At the r2SCAN level, Al5BSb6 (space group P3m1, #156) shows a crystal density of 4.372 g cm⁻³, an average nearest-neighbor distance of 2.579 Å, a unit-cell parameter a of 4.256 Å, a lattice parameter c of 21.22 Å and an average distance from the Sb site to the atoms in its nearest-neighbour shell of 2.620 Å.

According to PBEsol, SnCoFeMn (space group F-43m, #216) (-0.75% uniaxial strain along [110]) has a density of states within about 0.2 eV of the Fermi energy of 0.801 states/eV per atom, an average Fermi velocity of 1.584 10⁵ m/s, a DOS spin polarization near E_F of 70.55 %, a largest single-site spin moment (m_max) of 2.819 μB, an E_strain of 0.508 meV per atom and a uniaxial stress (tension positive) of -1.638 GPa.

At the Stillinger-Weber (force field) level, Hg5Se4Te (space group I-4m2, #119) (-1% uniaxial strain along [001]) shows a mean atomic volume of 29.1 A^3/atom.

At the rSCAN level, NbHf3C4 (space group R-3m, #166) (remark: doubtful: it includes the strain energy of another functional's geometry) shows a heat of formation of -1.06 eV per atom.